Computed values

ScCuP2Se6 (P-31c, No. 163) by rev-vdW-DF2 → direction-averaged hole mass m_h (harmonic mean) 1.030 m0
MgLa2SiO6 (R-3, No. 148), -2.4% biaxial strain parallel to (0001) by r²SCAN (remark: doubtful) → direction-averaged hole mass m_h (harmonic mean) 1.739 m0
Cs2SnCl4I2 (I4/mmm) by r²SCAN → direction-averaged hole mass m_h (harmonic mean) 1.210 m0, 50th-percentile optical transition energy 8.187 eV
SrCaHf2O6 (I-42m) by GGA-PBEsol → direction-averaged hole mass m_h (harmonic mean) 0.941 m0
SnTiO4 (Cc) by GGA-PBEsol (remark: doubtful) → direction-averaged hole mass m_h (harmonic mean) 4.433 m0
Ag2SiSeTe2 (Cmc21, No. 36), +1.6% biaxial strain parallel to (100) by r²SCAN → direction-averaged hole mass m_h (harmonic mean) 0.620 m0, strain energy per atom 2.794 meV per atom, ⟨σ_∥⟩ (tension positive) 0.998 GPa
C4H8N2O2Se (P-1), at 3 GPa by r²SCAN+D3(BJ)-ATM → direction-averaged hole mass m_h (harmonic mean) 2.739 m0
Al7P4As3 (R3m) by GGA-PBEsol → direction-averaged hole mass m_h (harmonic mean) 0.376 m0
MnGeO4 (C2/m, No. 12) by GGA-PBEsol → direction-averaged hole mass m_h (harmonic mean) 2.254 m0, maximum local spin moment 3.072 μ_B
ScHI2 (R3m, No. 160), shear strain of +1.5% between the [1-100] and [0001] directions by LDA → direction-averaged hole mass m_h (harmonic mean) 1.327 m0, strain energy per atom 0.135 meV per atom, shearing stress 0.134 GPa
Mo2VReS8 (Imm2), +2.4% biaxial strain in the (010) plane by r²SCAN+rVV10 (remark: doubtful: the gap is so narrow that the bands may be inverted) → direction-averaged hole mass m_h (harmonic mean) 0.721 m0
NaBrF2 (R-3m), at 10 GPa by GGA-PBEsol (remark: doubtful) → direction-averaged hole mass m_h (harmonic mean) 0.839 m0